First-principles data

When rhombohedral AlFe3O6 (R3, No. 146) (uniaxially strained by -1.6% along [0001]) is calculated with PBE, the ⟨ε_⊥⟩ is 0.414 %.